Calculated properties

Within HISS, interstitial Si near the interface of HfO2/SiO2 on Si(001) (2.6 Å into the amorphous SiO2 from interface 1, the upper (001) face of Si against SiO2, bonded to 2 O at charge +2, bonded to 1 O + 2 Si at charge -2) (remark: one site in one model; shallow levels aren't counted; includes a wider rearrangement of the stack; the defect moves or rebonds away from this site) is found to have a thermodynamically stable charge state with the Fermi level at the Si valence band maximum of 0.00 e and an equilibrium defect charge for the Fermi level at E_C of Si of -1 e.